* Ru(0001) (clean surface), F atom (bonded to W, and to Ru of the surface; F-W 2.14 Å, F-surface Ru 2.22 Å) of intact adsorbed WF6, coverage 0.99 per nm²: r²SCAN+rVV10 height relative to the topmost heavy atom of the surface before adsorption 2.1 Å